r2SCAN run on Ca2Mg3Si4 (C2/m) finished: C_abs/V of a small sphere in water (400–700 nm) = 11 μm²/μm³, C_abs/V of a small sphere in water (700–1350 nm) = 6.2 μm²/μm³
r2SCAN+rVV10 run on triclinic C34H28Cl4Cu2N2O8 (P-1) finished: elastic stiffness C11 = 44.4 GPa, elastic stiffness C12 = 7.3 GPa, elastic stiffness C13 = 3.7 GPa, elastic stiffness C22 = 18.7 GPa, elastic stiffness C23 = 3.3 GPa, elastic stiffness C33 = 27.2 GPa
r2SCAN shifted to the HSE06 gap run on monoclinic Li3HfV2S6 (lithium hafnium vanadium sulfide) (C2/m) finished: RI (long-wavelength limit) = 2.85, high-frequency dielectric constant = 8.10, RI at 589 nm = 2.64, Δn (long-wavelength limit) = 0.787, birefringence value (Δn) at λ = 589 nm = 0.807, energy at which direct absorption first reaches 1 per micrometre = 1.18 eV
r2SCAN+U+rVV10 run on monoclinic VF4 (vanadium fluoride) (C2/c) finished: m(V) = 0.74 Bohr magnetons
r2SCAN run on monoclinic intermetallic SrPdAl11 (C2/m) finished: incompressibility = 81 GPa
r2SCAN run on orthorhombic B3Mn8Si2 (Pmmn) finished: mean Bader atomic volume of manganese = 10.5 Å3, mean Bader atomic volume of silicon = 15.3 Å3, mean Bader atomic volume of boron = 8.8 Å3
r2SCAN run on monoclinic Ba3RuO6 (barium ruthenium oxide) (P2_1/c) finished: shear modulus G = 19.3 GPa, elastic modulus = 54.2 GPa, ν = 0.41, density = 6.06 g/cm3, inverse volume compressibility = 95.2 GPa, universal elastic anisotropy index = 8.7
r2SCAN run on monoclinic intermetallic EuGa (C2/m) finished: shortest Ga–Ga bond length = 2.62 Å, first-neighbor distance r(Eu–Ga) = 3.13 Å
r2SCAN run on TbMo6Se8 (R-3) finished: average volume per atom = 21 Å³/atom
r2SCAN+rVV10 run on triclinic C11H10O4 (P-1) finished: formation enthalpy = -0.3 eV per atom
r2SCAN run on MgPt5Si (P4/mmm) (remark: metallic, and in good metals electrons carry most of the heat) finished: Pugh ratio (K/G) = 2.49, longitudinal acoustic velocity = 4.52 km/s, transverse speed of sound = 2.31 km/s, average sound speed v_avg = 2.59 km/s, Debye temperature = 310 K, glass limit of κ_lat = 0.82 W/mK
r2SCAN run on tetragonal IrLa2O2P2Zr (P-4m2) finished: formation enthalpy = -2.3 eV per atom
r2SCAN run on Y4PNSe2 (P2/m) finished: 4p orbital population per Se atom (occupied states) = 4.7, band center ε_4p − EF of occupied Se states = -4.45 eV
r2SCAN run on tetragonal MnNi5Si (manganese nickel silicide) (P4/mmm) finished: optical reflectivity R at 450 nm = 59 %, optical reflectivity R at 550 nm = 62 %, optical reflectivity R at 633 nm = 60 %, optical reflectivity R at 650 nm = 59 %
r2SCAN run on hexagonal B3F12Sr (P6_3/m) finished: DOS(EF) = 0.71 per eV per atom
r2SCAN run on Sr2O(SO4) (C2/m) finished: hole effective mass along b = 0.84 m_0
r2SCAN run on Mg5Pt6Sn (Cmmm) finished: shear modulus G = 69.4 GPa, elastic modulus = 179 GPa, ν = 0.29, density = 12.3 g/cm3, inverse volume compressibility = 144 GPa, universal elastic anisotropy index = 0.40
r2SCAN+rVV10 run on monoclinic Ca3BiP (calcium bismuth phosphide) (P2/m) finished: Ca 3d partial density of states at the Fermi level per eV per Ca atom = 0.010, Bi 6s partial density of states at the Fermi level per eV per Bi atom = 0.001, Bi 6p partial density of states at the Fermi level per eV per Bi atom = 0.018, P 3p partial density of states at the Fermi level per eV per P atom = 0.006
HSE06 run on monoclinic C17H16INO2 (P2_1) finished: computed bandgap = 3.8 eV
r2SCAN run on orthorhombic Pt2GaGe (platinum gallium germanide) (Pmmn) finished: Vzz(Ga) = 3.35 ×10²¹ V/m², asymmetry parameter η of the Ga EFG tensor = 0.30, Ga quadrupolar coupling constant CQ (absolute value) = 13.9 MHz, maximum gallium nuclear quadrupole resonance (NQR) frequency = 7.03 MHz, Vzz(Ge) = 2.64 ×10²¹ V/m², asymmetry parameter η of the Ge EFG tensor = 0.57
r2SCAN run on tetragonal intermetallic Ba2MgPd4Sn3 (P-4m2) finished: Ba 5d partial density of states at the Fermi level per eV per Ba atom = 0.68, Pd 4d partial density of states at the Fermi level per eV per Pd atom = 0.28, Sn 5s partial density of states at the Fermi level per eV per Sn atom = 0.040, Sn 5p partial density of states at the Fermi level per eV per Sn atom = 0.90
r2SCAN+rVV10 run on orthorhombic CdSb (cadmium antimonide) (Pbca) finished: incompressibility = 50 GPa
r2SCAN run on hexagonal intermetallic Ca3Mg3Zn2 (P-62m) finished: formation enthalpy = -0.1 eV per atom
r2SCAN+rVV10 run on orthorhombic Bi (Cmmm) finished: bulk resistivity times mean free path along the axis where the product is largest = 19.1 ×10⁻¹⁶ Ω m²
r2SCAN run on orthorhombic B2O3 (P2_12_12_1) finished: elastic stiffness C44 = 187 GPa, elastic stiffness C55 = 165 GPa, elastic stiffness C66 = 128 GPa
r2SCAN run on orthorhombic BCa2PPt6 (Pmmn) finished: mean Bader atomic volume of calcium = 12.5 Å3, mean Bader atomic volume of platinum = 21.1 Å3, mean Bader atomic volume of boron = 5.8 Å3, mean Bader atomic volume of phosphorus = 13.7 Å3
r2SCAN run on tetragonal Sc5Rh4Si10 (scandium rhodium silicide) (P4/mbm) finished: bare plasma frequency ωpl = 2.98 eV, rms Fermi velocity ⟨v_F²⟩^(1/2) = 3.64 ×10⁵ m/s, ρλ = 22.1 ×10⁻¹⁶ Ω m², minimum unscreened plasma frequency = 1.94 eV, largest intraband plasma frequency = 4.36 eV, ρλ product along the best axis = 10.9 ×10⁻¹⁶ Ω m²
r2SCAN+rVV10 run on monoclinic K2BaSrCl6 (potassium barium strontium chloride) (P2_1/c) finished: average volume per atom = 33 Å³/atom
r2SCAN+rVV10 run on monoclinic MnPSe4 (C2/m) finished: elastic stiffness C44 = 57.0 GPa, elastic stiffness C55 = 13.3 GPa, elastic stiffness C66 = 7.2 GPa, elastic stiffness C15 = -0.8 GPa, elastic stiffness C25 = -0.6 GPa, elastic stiffness C35 = -19.9 GPa
r2SCAN+U run on SrCd2CoF8 (P2/m) finished: computed bandgap = 3.5 eV
r2SCAN+rVV10 run on monoclinic Sc2ZrTe4 (scandium zirconium telluride) (C2/m) finished: bulk resistivity times mean free path along the axis where the product is largest = 79.8 ×10⁻¹⁶ Ω m²
r2SCAN+rVV10 run on La4NiTe3 (Cmmm) finished: average volume per atom = 32 Å³/atom